First-principles data

tetragonal Hg$_3$Zn$_4$S$_7$ (I$\bar{4}$m2), neutral vacant S site (site 3 of 4), simulation box of 28 atoms
functional: PBEsol
calculated widest gap near the Fermi level: 0.877 eV
calculated gap between filled and empty levels: 0.877 eV

hexagonal Ti$_4$AuC$_2$Sb (P$\bar{6}$m2)
functional: PET-OMat-S (machine-learned potential)
formation energy: -0.7 eV/atom

tetragonal Mg$_3$Sc$_4$Rh (P4/mmm), (110) slab, thickness t = 11.5 Å
functional: HSE06
remark: doubtful
net magnetic moment: 0.1 μB/atom

orthorhombic Nb$_5$Si$_3$ (Fmmm), vanadium at the Si position (10-fold site), 1 out of 12
functional: PBEsol
substitution energy: 3.1 eV

TaNbMo2 (Cmm2), (010) surface, 9.2 Å film
functional: r²SCAN+SOC
work function: 4.6 eV

Na2ThAg2Se4 (C2/m)
functional: HISS
calculated smallest direct gap: 2.346 eV

orthorhombic In$_3$Ga$_3$P$_4$As$_2$ (Pmm2), neutral P-on-As antisite defect (next to 4 In), simulation box of 24 atoms
functional: HSE06
calculated widest gap near the Fermi level: 1.349 eV
calculated gap between filled and empty levels: 1.349 eV

triclinic MoAsP (P1)
functional: PBEsol
density of states within about 0.4 eV of the Fermi level: 0.217 states/eV per atom
energy of mixing from MoP2 and MoAs2 in the Cmc21 structure: 21.63 meV/atom

monoclinic AgCdGaTe$_3$ (Cm)
functional: HSE06
calculated widest gap near the Fermi level: 0.704 eV
calculated gap between filled and empty levels: 0.704 eV

orthorhombic Fe$_5$Zn (Cmmm), (010) slab, thickness t = 17.8 Å
functional: PBEsol
work function: 5.0 eV

orthorhombic LiCu$_6$Al (Amm2)
functional: PET-OMAD-S (machine-learned potential)
volume: 12 Å³/atom

ScSbSe, (110)-oriented film, about 11 Å thick, orientation given in the ordered crystal's axes, with indium in place of the outermost scandium
functional: r²SCAN
density of states within about 0.2 eV of the Fermi level: 0.449 states/eV per atom